Calculated properties

* SrAl2Sb2 (space group R-3m): r2SCAN+rVV10 rms vibrational amplitude of strontium along a single axis at T = 0 K 0.046 Å, rms vibrational amplitude of aluminum along a single axis at T = 0 K 0.056 Å, rms vibrational amplitude of antimony along a single axis at T = 0 K 0.040 Å